Calculated properties

Si at the Σ17 (530)[001] symmetric tilt grain boundary in bcc Mo, 1.15 solute atoms per nm² by r2SCAN (remark: this method missed its lab check) => segregation energy from its most stable site in bulk Mo (negative if bound) (most stable site) -0.64 eV